Calculated properties

With PET-OMat-S (machine-learned potential), we obtain for Mo3GaC2 (P63/mmc, No. 194) (on the lattice of Cr3GaC2) an elastic constant C44 of 271.6 GPa, a Poisson's ratio (Hill average) of 0.369, a longitudinal speed of sound in a polycrystal of 8.419 km/s, a transverse speed of sound in a polycrystal of 3.834 km/s and an elastic Debye temperature of 590.4 K. With MACE-MPA-0 (machine-learned potential), we obtain for Ta2VFe3 (P63/mmc) an elastic constant C44 of 46.88 GPa, a Poisson's ratio (Hill average) of 0.342, a longitudinal speed of sound in a polycrystal of 4.990 km/s, a transverse speed of sound in a polycrystal of 2.445 km/s and an elastic Debye temperature of 342.6 K. With MACE-MPA-0 (machine-learned potential), we obtain for Fe3Co3Cu4 (P3m1, No. 156) an elastic constant C44 of 37.38 GPa, a Poisson's ratio (Hill average) of 0.343, a longitudinal speed of sound in a polycrystal of 4.737 km/s, a transverse speed of sound in a polycrystal of 2.317 km/s and an elastic Debye temperature of 341.3 K. With PET-OMat-S (machine-learned potential), we obtain for RhCu3Al6 (P3m1, No. 156) an elastic constant C44 of 56.97 GPa, a Poisson's ratio (Hill average) of 0.268, a longitudinal speed of sound in a polycrystal of 6.190 km/s, a transverse speed of sound in a polycrystal of 3.483 km/s and an elastic Debye temperature of 466.9 K. Calculations on NiAu8 (I4/mmm, No. 139) with EAM (force field) yield an elastic constant C44 of 48.69 GPa, a Poisson's ratio (Hill average) of 0.410, a longitudinal speed of sound in a polycrystal of 3.389 km/s, a transverse speed of sound in a polycrystal of 1.326 km/s and an elastic Debye temperature of 176.2 K. With HISS, we obtain for MnCN2 (P63/mmc, No. 194) (remark: not the ground state) an elastic constant C44 of 11.84 GPa, a largest spin moment on one atom of 4.515 μB and a Poisson's ratio (Hill average) of 0.367. With r2SCAN, we obtain for RbLiMoO4 (P63, No. 173) (remark: doubtful: the cell is unstable against strain in DFT) an elastic constant C44 of 10.88 GPa, a Poisson's ratio (Hill average) of 0.310, a longitudinal speed of sound in a polycrystal of 3.610 km/s, a transverse speed of sound in a polycrystal of 1.893 km/s and an elastic Debye temperature of 240.7 K. With SevenNet-l3i5 (machine-learned potential), we obtain for Fe7Ni2 (P-3m1) an elastic constant C44 of 45.42 GPa, a Poisson's ratio (Hill average) of 0.262, a longitudinal speed of sound in a polycrystal of 4.476 km/s, a transverse speed of sound in a polycrystal of 2.543 km/s and an elastic Debye temperature of 372.4 K. With SevenNet-0 (machine-learned potential), we obtain for Zn2WMoN4 (P-6m2, No. 187) an elastic constant C44 of 67.84 GPa, a Poisson's ratio (Hill average) of 0.377, a longitudinal speed of sound in a polycrystal of 6.822 km/s, a transverse speed of sound in a polycrystal of 3.029 km/s and an elastic Debye temperature of 477.5 K. With PET-OMAD-S (machine-learned potential), we obtain for Hg2Zn5S4Se3 (R3m, No. 160) an elastic constant C44 of 21.74 GPa, a Poisson's ratio (Hill average) of 0.328, a longitudinal speed of sound in a polycrystal of 4.048 km/s, a transverse speed of sound in a polycrystal of 2.046 km/s and an elastic Debye temperature of 243.1 K. Calculations on MnFe3Si4 (R3, No. 146) with MACE-MPA-0 (machine-learned potential) yield an elastic constant C44 of 119.8 GPa, a Poisson's ratio (Hill average) of 0.202, a longitudinal speed of sound in a polycrystal of 7.203 km/s, a transverse speed of sound in a polycrystal of 4.400 km/s and an elastic Debye temperature of 650.0 K. With PBEsol, we obtain for CaAl2Bi2 (P63/mmc) an elastic constant C44 of 23.07 GPa, a Poisson's ratio (Hill average) of 0.264, a longitudinal speed of sound in a polycrystal of 3.578 km/s, a transverse speed of sound in a polycrystal of 2.027 km/s and an elastic Debye temperature of 216.2 K. Calculations on Sn (R-3m) with r2SCAN yield an elastic constant C44 of 5.30 GPa. Calculations on Sr2MgH6 (P-3m1, No. 164) with SevenNet-0 (machine-learned potential) yield an elastic constant C44 of 26.61 GPa, a Poisson's ratio (Hill average) of 0.239, a longitudinal speed of sound in a polycrystal of 4.899 km/s, a transverse speed of sound in a polycrystal of 2.868 km/s and an elastic Debye temperature of 411.1 K. Calculations on LiCd2AlSe4 (I-4) with PET-MAD-S 1.6 (machine-learned potential) yield an elastic constant C44 of 24.69 GPa, a Poisson's ratio (Hill average) of 0.315, a longitudinal speed of sound in a polycrystal of 3.831 km/s, a transverse speed of sound in a polycrystal of 1.991 km/s and an elastic Debye temperature of 225.0 K. Calculations on Al2RuCu2 (I4/mmm, No. 139) with MACE-MPA-0 (machine-learned potential) yield an elastic constant C44 of 96.05 GPa, a Poisson's ratio (Hill average) of 0.265, a longitudinal speed of sound in a polycrystal of 6.149 km/s, a transverse speed of sound in a polycrystal of 3.479 km/s and an elastic Debye temperature of 488.3 K. With SevenNet-l3i5 (machine-learned potential), we obtain for SrZrSb (I4/mmm) an elastic constant C44 of 20.89 GPa, a Poisson's ratio (Hill average) of 0.281, a longitudinal speed of sound in a polycrystal of 3.528 km/s, a transverse speed of sound in a polycrystal of 1.948 km/s and an elastic Debye temperature of 208.9 K. Calculations on NpB2 (P6/mmm, No. 191) with PET-OMat-S (machine-learned potential) yield an elastic constant C44 of 304.8 GPa, a Poisson's ratio (Hill average) of 0.081, a longitudinal speed of sound in a polycrystal of 6.207 km/s, a transverse speed of sound in a polycrystal of 4.192 km/s and an elastic Debye temperature of 615.2 K. With PET-OMat-S (machine-learned potential), we obtain for Cu2AgSb (P4/mmm, No. 123) an elastic constant C44 of 24.20 GPa, a Poisson's ratio (Hill average) of 0.384, a longitudinal speed of sound in a polycrystal of 3.748 km/s, a transverse speed of sound in a polycrystal of 1.627 km/s and an elastic Debye temperature of 214.9 K. With LDA, we obtain for PbO (P4/nmm, No. 129) an elastic constant C44 of 5.56 GPa and a Poisson's ratio (Hill average) of 0.300. Calculations on Rb3BiAs6Se12 (P-3) with PET-OMat-S (machine-learned potential) yield an elastic constant C44 of 5.06 GPa, a Poisson's ratio (Hill average) of 0.233, a longitudinal speed of sound in a polycrystal of 2.207 km/s, a transverse speed of sound in a polycrystal of 1.303 km/s and an elastic Debye temperature of 133.8 K. Calculations on HgMgSeTe (P3m1, No. 156) with SevenNet-0 (machine-learned potential) yield an elastic constant C44 of 10.57 GPa, a Poisson's ratio (Hill average) of 0.370, a longitudinal speed of sound in a polycrystal of 3.059 km/s, a transverse speed of sound in a polycrystal of 1.388 km/s and an elastic Debye temperature of 146.4 K. Calculations on Ni5PdAl2 (I4/mmm, No. 139) with PET-OMat-S (machine-learned potential) yield an elastic constant C44 of 112.2 GPa, a Poisson's ratio (Hill average) of 0.318, a longitudinal speed of sound in a polycrystal of 5.923 km/s, a transverse speed of sound in a polycrystal of 3.061 km/s and an elastic Debye temperature of 446.8 K. With MACE-MPA-0 (machine-learned potential), we obtain for Hf2RuAl3 (P63/mmc, No. 194) an elastic constant C44 of 89.88 GPa, a Poisson's ratio (Hill average) of 0.295, a longitudinal speed of sound in a polycrystal of 5.173 km/s, a transverse speed of sound in a polycrystal of 2.790 km/s and an elastic Debye temperature of 361.8 K. Calculations on SrZn3Ga (I4mm, No. 107) with PET-OMAD-S (machine-learned potential) yield an elastic constant C44 of 33.20 GPa, a Poisson's ratio (Hill average) of 0.269, a longitudinal speed of sound in a polycrystal of 3.964 km/s, a transverse speed of sound in a polycrystal of 2.229 km/s and an elastic Debye temperature of 274.0 K. With r2SCAN, we obtain for Cr4AgCdSe8 (F-43m, No. 216) an elastic constant C44 of 21.19 GPa, a largest spin moment on one atom of 3.056 μB, a Poisson's ratio (Hill average) of 0.382, a longitudinal speed of sound in a polycrystal of 4.123 km/s, a transverse speed of sound in a polycrystal of 1.800 km/s and an elastic Debye temperature of 215.5 K. Calculations on Cd2Zn3SSe4 (R3m, No. 160) with MACE-MPA-0 (machine-learned potential) yield an elastic constant C44 of 16.59 GPa, a Poisson's ratio (Hill average) of 0.327, a longitudinal speed of sound in a polycrystal of 3.916 km/s, a transverse speed of sound in a polycrystal of 1.984 km/s and an elastic Debye temperature of 225.0 K. Calculations on Zr4AlCdC2 (P-6m2) with PET-MAD-S 1.6 (machine-learned potential) yield an elastic constant C44 of 37.03 GPa, a Poisson's ratio (Hill average) of 0.268, a longitudinal speed of sound in a polycrystal of 5.565 km/s, a transverse speed of sound in a polycrystal of 3.131 km/s and an elastic Debye temperature of 396.9 K. Calculations on K2SrSb2O7 (I4/mmm) with MACE-MPA-0 (machine-learned potential) yield an elastic constant C44 of 32.88 GPa, a Poisson's ratio (Hill average) of 0.196, a longitudinal speed of sound in a polycrystal of 5.127 km/s, a transverse speed of sound in a polycrystal of 3.154 km/s and an elastic Debye temperature of 419.9 K. With rVV10, we obtain for CBrAs (R3m, No. 160) an elastic constant C44 of 1.04 GPa. Calculations on Mg3Cu2Pb2P4 (P-3m1) with PET-OMat-S (machine-learned potential) yield an elastic constant C44 of 19.33 GPa, a Poisson's ratio (Hill average) of 0.291, a longitudinal speed of sound in a polycrystal of 3.941 km/s, a transverse speed of sound in a polycrystal of 2.141 km/s and an elastic Debye temperature of 261.5 K. With MACE-MPA-0 (machine-learned potential), we obtain for YScIn2N4 (R3m) an elastic constant C44 of 81.47 GPa, a Poisson's ratio (Hill average) of 0.254, a longitudinal speed of sound in a polycrystal of 6.503 km/s, a transverse speed of sound in a polycrystal of 3.733 km/s and an elastic Debye temperature of 523.3 K.